DFT results

Calculations on Pt4RhCu5 [C2/m] with r2SCAN yield a cell volume per atom of 13.4 Å³/atom.
Calculations on PbCd2S3 [P3m1] with N12 yield a cell volume per atom of 27.7 Å³/atom.